Simulation summary

PBE+U run on GdNi9Si2 [I4_1/amd, tetragonal] finished: lattice constant a = 9.775 angstrom, length of lattice vector c = 6.170 angstrom
PBE+U run on K3MnNiO4 [Cmcm, orthorhombic] finished: lattice constant a = 6.236 angstrom, cell parameter along the b axis = 9.195 angstrom, length of lattice vector c = 10.99 angstrom
PBE run on Ge3N2P2 [Pm, monoclinic] finished: lattice constant a = 7.888 angstrom, cell parameter along the b axis = 3.273 angstrom, length of lattice vector c = 9.239 angstrom, calculated density = 4.437 g/cm³, average nearest-neighbor distance = 2.032 angstrom, conventional unit cell angle β = 105.0 °
r²SCAN run on CdO2Sn [P2_1/m, monoclinic], under 8 GPa finished: lattice constant a = 4.959 angstrom, cell parameter along the b axis = 3.328 angstrom, length of lattice vector c = 7.573 angstrom, calculated density = 7.077 g/cm³, average nearest-neighbor distance = 2.085 angstrom, min. O–1NN distance = 2.014 angstrom
PBEsol run on N2NbZr [P4/mmm, tetragonal] finished: lattice constant a = 3.155 angstrom, length of lattice vector c = 4.472 angstrom, calculated density = 7.915 g/cm³, average nearest-neighbor distance = 2.231 angstrom
PBE run on ordered Ga0.5Al0.5N [Cm, monoclinic] finished: lattice constant a = 11.65 angstrom, cell parameter along the b axis = 3.174 angstrom, length of lattice vector c = 5.491 angstrom, calculated density = 4.624 g/cm³, average nearest-neighbor distance = 1.919 angstrom, conventional unit cell angle β = 118.1 °
PBEsol run on Ru3Si3VZr2 [Amm2, orthorhombic], uniaxially strained by +3% along [001] finished: lattice constant a = 3.561 angstrom, cell parameter along the b axis = 11.08 angstrom, length of lattice vector c = 6.820 angstrom, calculated density = 7.661 g/cm³, average nearest-neighbor distance = 2.518 angstrom, min. Si–1NN distance = 2.357 angstrom
PBE run on InMn2Ni4Sb [R-3m, rhombohedral], (0001) plane strained biaxially by -0.5% finished: lattice constant a = 4.267 angstrom, length of lattice vector c = 21.08 angstrom, calculated density = 8.710 g/cm³, average nearest-neighbor distance = 2.588 angstrom, min. Mn–1NN distance = 2.576 angstrom, distance from Mn to its farthest first-shell neighbor = 3.063 angstrom